Crystal	Symmetry	System	Theory	Remark	Segregation energy to the dislocation with E_F at VBM + 0.97 eV, sign chosen so that positive means attraction [eV]	Segregation energy to the dislocation with E_F at VBM + 1.89 eV, sign chosen so that positive means attraction [eV]
SiC	#186	tungsten on the silicon sublattice at a threading edge dislocation with b = 1/3⟨11-20⟩, 4H, Burgers vector b = 1/3⟨11-20⟩, dislocation line ∥ [0001], (1-100) glide plane, most stable core found, one defect every 10.1 Å along the dislocation	HSE06 on r2SCAN geometries	the same calculation in r2SCAN missed its lab check in Si; may not be converged with the cell's size; a better reconstructed core would probably bind less	3.58	4.31